First-principles data

At the PET-OMat-S (machine-learned potential) level, ZrTiZn10 in C2/m shows a shear modulus (Hill average) of 47.78 GPa, a Young's modulus (Hill average) of 121.3 GPa, a highest zone-centre vibration of the computed cell of 241.9 cm⁻¹, an energy of mixing from ZrZn5 and TiZn5 in the Cmmm structure of 6.061 meV/atom, a Poisson's ratio (Hill average) of 0.270 and a longitudinal speed of sound in a polycrystal of 4.645 km/s.
At the DFT-PBEsol level, TaNi2In in Fm-3m shows a density of 12.09 g/cm³, a mean distance to the nearest neighbour of 2.641 Å, a lattice constant a of 6.100 Å and a mean distance from the In site to its 8 nearest neighbours of 2.641 Å.